Calculated properties

- an extra Ir atom in amorphous Ta2O5, charge 0, mean over cells' lowest sites: r²SCAN+rVV10 on r²SCAN geometries (remark: not checked against measurements; a learned potential made the glass) solution energy with respect to elemental bulk Ir 3.37 eV, solution energy with a gas-phase Ir atom as reference -4.21 eV
- Cu deposited on Cu(111) by thermal ALD, precursor Cu(hfac)(cod), co-reactant Al(CH$_3$)$_3$, doses: 10 Pa for 2 s then 100 Pa for 10 s, with 5 s purges, cod: 1,5-cyclooctadiene, hfac: hexafluoroacetylacetonate: a mean-field microkinetic model on r²SCAN+rVV10//rev-vdW-DF2 (worse than guessing on published processes) (remark: this model missed its lab check; the precursor already loosens a ligand as it lands; the model has no sink for the precursor's carbon, so any that stays limits growth; self-limited growth, with solid C favoured; growth that counts as self-limited may still rise with the dose) net growth per cycle (GPC) of Cu at 200 °C 4.5 atoms/nm²
- zinc-blende SiGe, Cr substitutional on Si (Cr$_{Si}$), an ordered alloy, charge 0, spin 1, about Td symmetry, nucleus: Cr with 4 Ge at 2.48 Å, part of the defect and with the most spin: DD-PBE0 on HSE06 geometries (remark: not checked against measurements; may be spin-contaminated) chromium-53 nuclear quadrupole coupling constant (NQCC) 0.00 MHz
- RuSi in Pm-3m, #221, Au substitutional on Si (Au$_{Si}$): r2SCAN (remark: not checked against measurements; may not be converged with the cell's size) solution energy of Au relative to bulk Au and bulk Si 2.73 eV
- a shorted capacitor of wurtzite Al0.67Sc0.33N (0001) between Mo(110) electrodes, 8 cation planes thick, ordered alloy with zigzag chains of the rarer cation, bcc Mo strained to fit the film, abrupt single-domain model, with 1/3 N removed for each outermost cation at its top interface, polarized away from the top interface: PBEsol on r²SCAN+rVV10 geometries (remark: not checked against measurements) out-of-plane electric field E$_z$ inside the film (negative if antiparallel to P) 3.3 MV/cm
- β-Ga$_2$O$_3$, Fe substitutional on Ga (Fe$_{Ga}$), charge -1, spin 2, on the Ga site with 6 O at a mean 2.00 Å, about Cs symmetry, nucleus: O with 2 Ga at 1.81 Å and 1 Fe at 2.01 Å, 2.01 Å from the atom with the most spin: r²SCAN on HSE06 geometries ¹⁷O NQCC 5.77 MHz, spin-up minus spin-down electron count in the atom's Voronoi cell 0.071 electrons
- slab of Si(111) whose top-layer atoms are each capped with one H, etch step (*Si)3SiBr + HCl(g) → (*Si)2SiBrCl + *SiH (HCl breaking the Si-Si back bond), cell area 1.15 nm²: RPBE//r²SCAN+rVV10 (remark: r2SCAN+rVV10 missed its lab check on barriers; a higher saddle may lie on the way; a lower path may exist; other bonds change too) reaction barrier measured from the adsorbed initial state 2.36 eV, relative TS energy (separated reactants = 0) 2.37 eV, reverse activation barrier measured from an intermediate state 1.70 eV
- Si vacancy with 4 N in place of 4 C beside it near the interface of SiO2 on the polar faces of 4H-SiC, 4H-SiC(0001) Si-face/SiO$_2$, interface no. 1, 3.2 Å on the semiconductor side: HISS (remark: one site in one model; shallow levels aren't counted) stable charge state across the 4H-SiC band gap 0.00 e
- Ge(001)-(2×1):H surface, apart from the reacting sites, reaction SiF4(g) → SiF3* + F* (dissociative adsorption) at the two atoms of one dimer (bare Ge and bare Ge), 2.56 nm² supercell: transition-state theory on HSE06-D3(BJ)//r²SCAN+rVV10 with a ωB97M-V cluster correction (remark: r2SCAN+rVV10 missed its lab check on barriers) lg(r/s⁻¹) per free surface site, gas → TS, 1 Torr, 300 °C -1.7, lg(r/s⁻¹) per free surface site, gas → TS, 1 Torr, 400 °C -1.2, lg(r/s⁻¹) per free surface site, gas → TS, 1 Torr, 500 °C -0.7, log₁₀ of the first-order rate constant for reaction from the adsorbed state, in s⁻¹, at 300 °C 5.9, log₁₀ of the first-order rate constant for reaction from the adsorbed state, in s⁻¹, at 400 °C 6.7, log₁₀ of the first-order rate constant for reaction from the adsorbed state, in s⁻¹, at 500 °C 7.3
- bixbyite In2O3 in Ia-3, Mg on In's site next to a vacancy of O, on the In site with 6 O neighbours at a mean 2.19 Å, net spin 1 μB at charge +2 and 0 μB at charge +1, in a metastable form at charge +1: DD-r²SCAN + one-dimensional multiphonon theory with HSE06 coupling (remark: the host also self-traps holes; from an extrapolated curve; the repulsion is overstated; such values missed their lab check badly, and real capture can be far faster) hole trapping cross-section at room temperature, direct multiphonon mechanism, trap charge +1 before capture 1.7e-20 cm²
- aqueous conversion of [Ti(C2H8O7P2)(OH)2(H2O)2]²⁺ (octahedral, singlet, ligand bound by 2 phosphoryl O, protonated at alcohol O and phosphoryl O ×4) to [Ti(C2H6O7P2)(H2O)5]²⁺ (pentagonal bipyramidal, singlet, ligand bound by 2 phosphoryl O, protonated at alcohol O and phosphoryl O ×2), balanced by liquid water; ligand, in any protonation state: 1-hydroxyethane-1,1-diphosphonate: LC-ωPBE-D3(BJ)/SMD//B3LYP-D4 with no outer waters (remark: not checked against measurements) standard ΔG at 25 °C 44.1 kJ mol⁻¹
- hydroxyl-terminated α-Al$_2$O$_3$(0001) at a bridging OH coverage of 15.3 nm⁻², C atom (in a molecule with no bond to the surface; bonded to 4 C) of intact adsorbed tBuCOOH, coverage 0.73 × 10¹⁴ cm⁻²: r²SCAN+rVV10 shortest C–C bond length 1.52 Å, longest C-C bond distance 1.54 Å, vertical distance above the highest heavy atom of the adsorbate-free surface 4.1 Å
- reaction Al(CH3CH(CH2)CH3)2(hfac)* → Al(CH3CH(CH2)CH3)2* + hfac* on Al/Cu-terminated η2-CuAl(001) (axes b < c < a), hfac: hexafluoroacetylacetonate: harmonic transition-state theory on r²SCAN+rVV10//rev-vdW-DF2 (remark: the same calculation in rev-vdW-DF2 missed its lab check on barriers; only an estimate, as no saddle converged) log10 of the forward rate constant in s⁻¹ at 200 °C 0.3, log10 of the forward rate constant in s⁻¹ at 300 °C 2.6, log10 of the forward rate constant in s⁻¹ at 400 °C 4.3, common logarithm of the rate constant of the back reaction in s⁻¹ per site, at 300 °C and unit coverages 8.9, log10 of the probability of reaction per surface impingement from the gas at 300 °C 0.0
- HfO$_2$ in Pca2$_1$, #29, Sr-H pair (Sr$_{Hf}$–H$_{i}$), charge -1, C1 symmetry, local vibrational mode: the 2nd highest of 3, a bend or wag of H across its bond to O: r2SCAN (remark: the structure may be metastable in r2SCAN) change in harmonic vibrational frequency on ¹⁸O labelling of one ¹⁶O lying 0.97 Å from the H of the defect -3.6 cm⁻¹
- bare GaAs(110), reaction PH3(g) → PH2* + H* (dissociative adsorption; PH2 goes to the Al atom and H to the As atom) at two bonded surface atoms (bare Al and bare As), 1.35 nm² supercell: r²SCAN+rVV10 zero-point energy correction to the activation energy from the adsorbed state -0.12 eV, zero-point energy correction to the transition-state energy relative to the separated reactants -0.04 eV, ΔE$_{ZPE}$ of adsorption, prior to reaction 0.08 eV, zero-point energy correction to the reaction energy from the separated reactants to the product 0.02 eV
- aqueous oxidation of the Si-Ge bond of Si(OH)-Ge at a corner of a ten-atom cage cut from silicon and capped with H, as on a (111) face, with Si elsewhere (a cluster model of SiGe) by H2O2, stepwise oxidation mechanism, 3 additional explicit waters, etchant concentration 1 mol/L: PBE0-D3(BJ)/SMD//B3LYP-D4 (remark: this method missed its lab check; the change with temperature is unreliable; ωB97M-V's barriers for Ge and SiGe are far above those from measured etch rates) log10(k$_{Eyring}$/s⁻¹) per bond at 80 °C with 1 mol/L etchant -1.0
- rock salt GaN with Zn on 25% of the cation sites and Mo on 8.33% of the cation sites, stress-free, one quasi-random Ga32Zn12Mo4N48 cell: r²SCAN+rVV10 V per cation 19.45 Å3
- one O atom on free-standing monolayer h-BN with a four-atom hole (one B and its three neighbours): HSE06-D3(BJ) on r²SCAN+rVV10 geometries (remark: barely checked against measurements) atomic binding energy at the strongest binding site (free-atom reference, exothermic positive) 9.28 eV, adsorption energy referenced to ½ O$_2$, at the deepest site -6.60 eV, ΔE$_{trap}$ at the deepest site (relative to a pristine-sheet adatom, negative if trapped) -7.88 eV
- a free-standing (110) film of 6 cation layers cut from rutile (P42/mnm) TiO2, 2×1 cell, bare, doped with 1 Ta for Ti and 1 N for O per 38 Å² cell, dopants in the outermost cation layer: r²SCAN+rVV10 (remark: not checked against measurements) solution energy (taking up monoclinic TaON and giving off rutile TiO2) 0.286 eV per Ta, vacuum-level step change ΔΔE_vac (doped minus undoped, dopant side minus opposite side) -0.28 eV
- gaseous Cr(CO)4(PH3), name: tetracarbonyl(phosphine)chromium: G0W0@ωB97X-D3(BJ)//ωB97X-D3(BJ) (remark: not checked against measurements) ionization energy of occupied level 7, counted from the highest, degenerate levels grouped 14.5 eV, ionization energy of occupied level 8, counted from the highest, degenerate levels grouped 14.8 eV, ionization energy of occupied level 9, counted from the highest, degenerate levels grouped 15.4 eV, ionization energy of occupied level 10, counted from the highest, degenerate levels grouped 15.7 eV, ionization energy of occupied level 11, counted from the highest, degenerate levels grouped 16.0 eV, ionization energy of occupied level 12, counted from the highest, degenerate levels grouped 18.1 eV
- amorphous InGaZnO4 with 6.9 OH per nm², band of the antisymmetric Si-O stretch of O bonded to Ga and Si (mixed with the Ga-O stretch of O bonded to Ga and Si; one mode per cell) at the reacting site after the step O-H* + O-SiH2(NEt2)* → (O)2SiH2* + HNEt2 (earlier: SiH2(NEt2)2 binds at O-H and loses NEt2 as HNEt2), 1.2 nm² cell: PBEsol (remark: such values missed their lab check in r2SCAN+rVV10; one small patch, and a learned potential made the glass; the product may have lower forms) harmonic vibrational frequency 948 cm⁻¹
- cubic Y$_2$O$_3$, F-H pair (F$_{O}$–H$_{i}$), charge -1, spin 1/2, about C1 symmetry, nucleus: Y with 6 O at 2.24 to 2.38 Å, 3.66 Å from the atom with the most spin: HSE06 (remark: hardly checked against measurements for such a metal; the orbital term is left out, and may be large; the isotropic part lacks core polarization) yttrium-89 principal hyperfine coupling closest to zero -20.2 MHz, intermediate-magnitude principal component of A(⁸⁹Y) -21.2 MHz, ⁸⁹Y principal hyperfine coupling constant (largest in magnitude) -29.9 MHz
- a-In-Zn-O (cation ratio In:Zn = 5:1), O atom (neighbours In at 2.03 Å (which has 5 O), In at 2.06 Å (5 O), In at 2.12 Å (5 O)), pristine structure from quench run 5, 1 eV line broadening, absolute energy scale set by the measured peak of ZnO: LAK with a full core hole on r²SCAN geometries (remark: not checked against measurements; a learned potential made the glass) absolute height of the 1st of 2 peaks in the oxygen K-edge absorption spectrum 1.04 Mb, O K-edge absorption cross section at the 2nd of 2 peaks 0.72 Mb
- GaAlAs$_2$ in the P-4m2 structure with 6.25% substitution of Ga by Cd (6.8×10²⁰ cm⁻³), periodically doped ordered alloy, neutral impurities, r2SCAN cell parameters from before doping, excluding SOC: HSE06 on r²SCAN geometries (remark: not checked against measurements) Γ-valley energy relative to the conduction band minimum in the undoped host 0.051 eV, conduction valley shift (E$_Γ$ − E$_c$)_doped − (E$_Γ$ − E$_c$)_undoped 0.029 eV, energy of the conduction valley at 0.94 of the way from Γ to M relative to the band edge in the undoped host 0.254 eV, shift on doping of the conduction valley located 0.94 of the way from Γ to M relative to the conduction band minimum -0.007 eV
- hydroxylated wurtzite ZnO(0001), with 5.6 bridging OH per nm², reaction OH* + H2O2 → OOH* + H2O (surface group's replacement), 1.08 nm² cell: r²SCAN+rVV10 (remark: the polar slab has an unscreened field) ΔE$_{ZPE}$ of adsorption, prior to reaction 0.01 eV
- aqueous oxidation of the Si-Si bond of SiF3-SiF3 (a cluster model of silicon) by peracetic acid, stepwise oxidation mechanism, 3 additional explicit waters, etchant concentration 1 mol/L: r²SCAN-D4/SMD//B3LYP-D4 (remark: this method missed its lab check) Gibbs free energy of the reactant complex relative to the separated reactants at 25 °C -2.6 kJ mol⁻¹, Gibbs free energy change at 25 °C from the separated reactants to transition state 1 (Si-O bond-forming step) -0.9 kJ mol⁻¹, Gibbs free energy change from the isolated reactants to the first intermediate, in which the bond remains intact, at 25 °C -19.9 kJ mol⁻¹, ΔG of TS2 vs. separated reactants (Si–O formation, 25 °C) -0.6 kJ mol⁻¹, second-intermediate Gibbs free energy relative to the reactant asymptote, bond whole, 25 °C -11.2 kJ mol⁻¹, Gibbs energy of the third intermediate relative to the separated reactants (with the bond whole, 25 °C) -8.4 kJ/mol
- CaF$_2$ in Fm-3m, #225, La substitutional on Ca (La$_{Ca}$), N↑ − N↓ equivalent to 0 μB at q = -1 and 1 μB at q = -2: r2SCAN (remark: one charge would lose its carrier to a band; such values missed their lab check) E$_{rel}$ (q = -1, from the q = -2 geometry) 1.03 eV, Huang–Rhys factor S for relaxation in charge state -1 from the geometry of charge state -2 21, accepting-mode phonon energy ħΩ for charge state -1, along the -1/-2 configuration coordinate 41 meV, E$_{rel}$ (q = -2, from the q = -1 geometry) 0.97 eV, Huang–Rhys factor S for relaxation in charge state -2 from the geometry of charge state -1 20, accepting-mode phonon energy ħΩ for charge state -2, along the -1/-2 configuration coordinate 40 meV
- the reaction TiBr4(g) + 3 SiH3CH3(g) → TiSi(s) + 2 SiBr2(g) + 3 H2(g) + 3 CH4(g): r²SCAN+rVV10//rev-vdW-DF2 (remark: this method missed its lab check, putting depositions too far uphill) reaction energy (electronic) 2.67 eV, reaction Gibbs energy at 200 °C with all gaseous species at partial pressures of 1 bar 0.41 eV, reaction Gibbs energy at 300 °C with all gaseous species at partial pressures of 1 bar -0.04 eV, reaction Gibbs energy at 400 °C with all gaseous species at partial pressures of 1 bar -0.50 eV
- zinc-blende InP, Mg-P pair (Mg$_{In}$–P$_{In}$), charge +1, atom: P with 4 P at 2.21 to 2.25 Å, part of the defect: r2SCAN net Bader charge on P in the ground state 0.06 e, Δq$_{Bader}$(P) relative to the pristine bulk 0.88 e
- (100)-oriented TiN with 8.4 × 10¹⁴ hydrogen atoms/cm² added to its bare surface, recoil ejection of NH3 from the surface, NH$_3$ with 1 N-Ti bond to the surface given a translational kick straight out along the normal, its N starting 0.65 Å under the highest atom, in a 0.71 nm² cell at 0 K: RPBE on r²SCAN geometries (remark: not checked against measurements) energy cost of removing a neutral NH$_3$ group with both fragment and surface held rigid 1.01 eV
- gas-phase ion-pair formation e⁻ + IrCp(OH2) → IrCp⁻ + H2O⁺ + e⁻: CCSD(T)//ωB97X-D3(BJ) (remark: not checked against measurements; a ground state's spin is unsure) 0 K thermochemical limit for the reaction 12.20 eV
- Al$_7$BN$_8$ in Cm, #8, Au interstitial (Au$_{i}$), ordered alloy: DD-RSH-CAM (remark: a lower state may be missing; the carriers may be the host's own; a charge may not be stable; a further charge may be stable; this method missed its lab check) minimum stable charge state -3 e